When strontium thioaluminate (I-4, No. 82) is calculated with r2SCAN, the volume is 24.4 Å³/atom.

When SnTl3Nb (R-3m, No. 166) is calculated with r2SCAN, the density is 9.58 g/cm³, the energy above competing phases is 165 meV/atom, the cohesive energy is 3.09 eV/atom and the states at Fermi level is 0.20 per eV per atom.

We ran r2SCAN on NiCo3Y4 (Cc, No. 9) and found that its formation energy is -0.14 eV/atom.

When PtFeZr2 (Pmma, No. 51) is calculated with r2SCAN, the shear modulus is 41 GPa and the Young's modulus is 112 GPa.